compound; space group; system; method; remark; result
Cu2RhMo; P4/mmm, #123; -; SCAN; -; atomic volume 13 Å³/atom
Hg2SSe; P-4m2; -; B3PW91; -; atomic volume 28 Å³/atom
TbSBr; Pmmn, #59; -; rVV10; not the ground state; net magnetic moment μ 2.0 μ_B/atom
Li2SrO2; I41/amd, #141; -; SevenNet-l3i5 (machine-learned potential); -; "Voigt–Reuss–Hill shear modulus 36.86 GPa; E_Hill 93.25 GPa; C11 104.4 GPa; C12 25.36 GPa; C13 49.72 GPa; C33 163.3 GPa"
tetragonal PdO; -; -; PBEsol; -; compression modulus 184 GPa
Ga3Ti4Si5; Cm, #8; -; PBEsol; -; atomic volume 15 Å³/atom
In2Mg2O5; R3m, #160; -; PBEsol; -; atomic volume 13 Å³/atom
Ba2LaRuO6; P-1; at 4 GPa; HSE06; not the ground state; net magnetic moment μ 0.3 μ_B/atom
Ag2CO3; P21/m, #11; at 4 GPa; PBEsol; -; θ_D from elastic constants 267.7 K
HgMgTeSe; Cm, #8; -; HSE06; -; calculated smallest direct gap 1.305 eV
AlMoMn; P4/nmm, #129; -; WC; -; calculated electronic band gap 0.0 eV
GaIn2Sb3; P3m1; -; LDA; -; D(E) averaged from about 0.2 eV below to about 0.2 eV above E_F 0.041 states/eV per atom
MgCsAs; P4/nmm, #129; -; PBEsol; -; θ_D from elastic constants 208.0 K
Be2MgHgSe4; I-4; -; PBEsol; -; "C13 49.97 GPa; C33 76.62 GPa; C44 36.85 GPa; Poisson's ratio (Voigt–Reuss–Hill average) 0.306; polycrystalline longitudinal elastic wave velocity v_l 4.290 km/s; polycrystalline shear wave velocity 2.268 km/s"
Mn2Pt3; I4/mmm; -; HSE06; not the ground state; ΔH_f -0.7 eV per atom
HfPdAgAl; F-43m; at 20 GPa; GAM; -; atomic volume 16 Å³/atom